Computed values

According to PET-OMat-S (machine-learned potential), NNbV in P3m1 has a lowest zone-center optical phonon frequency (negative if imaginary) of 152.5 cm⁻¹.

At the PBE+D3(BJ) level, CuZn2GaS4 in I-42m shows a harmonic mean of the directional hole effective masses of 0.440 m₀.

According to r²SCAN, ordered KI0.5Br0.5 in P4/mmm (remark: without LO-TO splitting) has a highest-frequency Γ mode without LO–TO splitting of 139 cm⁻¹.

At the PBEsol+U level, MgCdZnO3 in Cm (+1.5% shear strain between [010] and [001]) shows an energy relative to the unstrained structure of 0.508 meV per atom and a shearing stress of 0.851 GPa.

At the BLYP+D3(BJ) level, ferroelectric NNaO2 (ε_[001] = -1.6%, uniaxial) shows a lowest zone-center optical phonon frequency (negative if imaginary) of 160.3 cm⁻¹.

At the PET-MAD-S 1.6 (machine-learned potential) level, TiVSi4 in Amm2 shows a bulk modulus B of 141 GPa.

At the MACE-MPA-0 (machine-learned potential) level, Li2NbO6Ta in Pmm2 shows a lowest zone-center optical phonon frequency (negative if imaginary) of 73.57 cm⁻¹.

At the GGA-PBEsol level, a nanosheet of MoS3SeW shows a cell length a of 3.177 angstrom, a lattice constant b of 5.495 angstrom, an average nearest-neighbor distance ⟨dNN⟩ of 2.412 angstrom and a vertical height h between the lowest and highest atoms of 3.278 angstrom.

According to PET-OMAD-S (machine-learned potential), AsBPTl in R3m has a volume per atom of 19.7 Å³ per atom.

At the GGA-PBEsol level, IrNiPd2Si4 in Pm shows a mean density of states in a window of roughly ±0.2 eV centred on EF of 0.230 states/eV per atom.

According to RPBE, CCo2OSr in Fmmm (remark: doubtful: it includes the strain energy of another functional's geometry) has a heat of formation of -0.40 eV per atom.

At the GGA-PBEsol level, WCr2Si6 in C222 shows a distance from W to its farthest first-shell neighbor of 2.579 angstrom.

At the GGA-PBE level, a sheet of CdBr2 shows an ionization potential (IP) of 7.30 eV.

According to GGA-PBEsol, cubic Cs3Sb in Fm-3m (ε_[110] = -1.2%, uniaxial) has an electron band mass of 0.17 m₀.

At the MACE-MPA-0 (machine-learned potential) level, C2TaTi in Pmmn shows a volume per atom of 10.7 Å³ per atom.

At the GGA-PBEsol level, GeO6Si2 in C222 (under biaxial strain of +3% in the (100) plane) shows a volume per atom of 15.3 Å³ per atom.

According to TPSS, Ti4MoAl3 in Cm (-3% biaxial strain in the (100) plane) (remark: doubtful: the average over energy may be far from the value at the Fermi level itself, and can even change the other way) has a mean density of states in a window of roughly ±0.2 eV centred on EF of 0.844 states/eV per atom.

According to GGA-PBE, CMo2 in Fd-3m has a mean density of states in a window of roughly ±0.4 eV centred on EF of 0.550 states/eV per atom.

According to GGA-PBEsol, ordered Ge0.5Si0.5O2 in Cmmm has a theoretical band gap of 3.05 eV.

At the GGA-PBE level, a sheet of MoReS4 shows a mean density of states in a window of roughly ±0.2 eV centred on EF of 0.483 states/eV per atom.

At the GGA-PBE level, GaO3Sc in R32 (under biaxial strain of +2% in the (0001) plane) shows a cell length a of 5.315 angstrom, a c of 13.88 angstrom, a ρ of 4.775 g cm⁻³, an average nearest-neighbor distance ⟨dNN⟩ of 2.039 angstrom, a distance from scandium to the closest atom in its first coordination shell of 2.064 angstrom and a distance from Sc to its farthest first-shell neighbor of 2.243 angstrom.

According to DFT-LDA, BiO6Pb2Sc in P4/mmm has a heat of formation of -1.89 eV per atom.

According to GGA-PBE, Ca2ScTaO6 in I4/m has a ρ of 5.292 g cm⁻³, an average nearest-neighbor distance ⟨dNN⟩ of 2.095 angstrom, a cell length a of 5.586 angstrom, a c of 8.088 angstrom and an average Sc-site bond length (6 nearest neighbors) of 2.090 angstrom.

According to r²SCAN, Pd2SnGe in Pmn21 (-3% uniaxial strain along [100]) (remark: doubtful) has an energy relative to the unstrained structure of 2.850 meV per atom.